At the vdW-DF2 level, HfZrMo4O16 [C2] (-1% biaxial strain in the (001) plane) shows a directionally averaged hole effective mass (harmonic mean) of 2.115 m₀.
According to PBEsol+D3(BJ), C6H18Si2Se [C2/c] (remark: doubtful) has a directionally averaged hole effective mass (harmonic mean) of 6.267 m₀.
At the r²SCAN+D3(BJ) level, C14H12N2O4 [P-1] (+1.6% (001) biaxial strain, out-of-plane dimension fixed) (remark: doubtful) shows a directionally averaged hole effective mass (harmonic mean) of 3.659 m₀.
According to EV93, Na2H4GaO4Cl [P4/nmm] (remark: doubtful) has a directionally averaged hole effective mass (harmonic mean) of 4.763 m₀.
According to DFT-PBEsol, CaGeS2O8 [R-3m] has a directionally averaged hole effective mass (harmonic mean) of 1.325 m₀.
According to DFT (LDA), BeNa2GeO4 [I-4] has a directionally averaged hole effective mass (harmonic mean) of 2.014 m₀.
At the hybrid DFT (HSE06) level, tetragonal CaTiO3 perovskite (+0.75% strain applied along the [110] axis) (remark: doubtful) shows a directionally averaged hole effective mass (harmonic mean) of 1.743 m₀.
According to rev-vdW-DF2, Bi2Te3 [P-3m1] (+2% (0001) biaxial strain, out-of-plane dimension fixed) has a directionally averaged hole effective mass (harmonic mean) of 0.278 m₀, a ΔE vs. the undeformed cell of 5.281 meV atom⁻¹ and an average of the two in-plane principal stresses (tension taken as positive) of 1.392 GPa. In the lab, unstrained Bi2Te3 (R-3m) shows a hole mass of 0.21 m_e (300 K).
At the DFT (r2SCAN) level, ZrTi2Pt3Si3 [P3m1] (-2% biaxial strain in the (0001) plane) shows a directionally averaged hole effective mass (harmonic mean) of 0.635 m₀, a ΔE vs. the undeformed cell of 14.69 meV atom⁻¹ and an average of the two in-plane principal stresses (tension taken as positive) of -6.688 GPa.
At the mBJ level, GaAl4N5 [I4/m] (remark: doubtful) shows a directionally averaged hole effective mass (harmonic mean) of 0.847 m₀.
At the rev-vdW-DF2 level, CdIn2S4 [R-3m] shows a directionally averaged hole effective mass (harmonic mean) of 0.782 m₀. As measured, CdIn2S4 (Fd-3m) has a hole mass of 0.3 m_e.
At the DFT-PBEsol level, BaYLiSSe2 [Cmcm] (using the BaScLiSSe2 cell parameters) shows a directionally averaged hole effective mass (harmonic mean) of 0.440 m₀.